Simulation summary

Crystal & Symmetry & Case & Theory & Electron work function [eV] \\
\hline
ScZr2Ni2 (100) & P4/mbm, tetragonal & 7.3 Å film & MS0 & 3.76 \\